Calculated properties

We ran r²SCAN+U on orthorhombic Na2FeO3 (Fdd2) and found that its largest atom-resolved magnetic moment is 3.95 μ_B, its magnetization is 0.00 T and its min(E_non-FM) − EFM is -12 meV per magnetic atom. When monoclinic CsHg2Cl5 (C2/m) is calculated with an optimally tuned hybrid (PBE-based, with a spin-orbit correction), the min. direct gap minus Eg (optimally tuned hybrid DFT) is 0.26 eV. We ran DD-r²SCANH with spin-orbit coupling on orthorhombic Li2SnTeO6 (Pnn2) and found that its lowest direct band-to-band transition energy minus band gap in DD-r2SCANH is 0.00 eV. When trigonal NiTc2O8 (P-3m1) is calculated with r²SCAN+U, the E_f is -1.6 eV per atom.